Computed values

CaHf(BO<sub>3</sub>)<sub>2</sub> (No. 148) | DFT-HSE06 | calculated E<sub>g</sub>: 7.0 eV
Ti<sub>4</sub>Fe (No. 87), (121) slab | DFT-r2SCAN | E<sub>vac</sub> − E<sub>F</sub>: 4.2 eV
Cd3Te2S (P3m1) | DFT-HSE06 | E<sub>f</sub>: -0.6 eV per atom
Tb<sub>7</sub>NiI<sub>12</sub> (No. 148), (4-3-11) slab | DFT-r2SCAN (remark: perhaps lowered by a distortion) | surface formation energy: 0.2 J/m²
Ti<sub>5</sub>In<sub>2</sub>Sb (No. 140) | DFT-r2SCAN | net spin moment: 0.0 μ_B/atom
Hf4Al3 (P6/mmm) | DFT-r2SCAN | bulk elastic modulus: 122 GPa
Sc5AsS4 (Immm) | DFT-r2SCAN | r2SCAN electron-phonon resistivity at 300 K in the lowest-resistivity direction, including any SOC correction: 31.53 μΩ·cm
SmCrO4 (I41/amd) | DFT-r2SCAN | bulk elastic modulus: 131 GPa
Ga4SnO8 (C2/m) | DFT-r2SCAN | lattice thermal conductivity along the a axis at 300 K from the Boltzmann transport equation with r2SCAN: 8.95 W m-1 K-1 | lattice thermal conductivity along the b axis at 300 K (BTE, r2SCAN): 20.32 W m-1 K-1 | r2SCAN BTE lattice thermal conductivity along c at 300 K: 12.03 W m-1 K-1 | cutoff MFP giving half of the total lattice thermal conductivity at 300 K by the BTE with the r2SCAN meta-GGA: 56.4 nm | isotope-pure κ<sub>ph</sub> at T = 300 K, averaged over directions (BTE, r2SCAN): 13.99 W m-1 K-1 | r2SCAN BTE 4ph share of heat-carrying phonon scattering at T = 300 K: 5.0 %
Sc<sub>2</sub>Si<sub>2</sub>O<sub>7</sub> (No. 11) | DFT-r2SCAN | calculated density: 3.48 g/cm^3 | energy above the convex hull of competing phases: 64 meV per atom | cohesive energy (E<sub>coh</sub>): 6.77 eV per atom [experimental value: Sc2Si2O7 (thortveitite, C2/m): density 3.3 g/cm³]
Ba3Lu2O6 (I4/mmm), (001) surface | DFT-PBEsol | surface formation energy: 0.7 J/m²
Mn<sub>5</sub>Fe (No. 65) | DFT-r2SCAN | E<sub>f</sub>: 0.0 eV per atom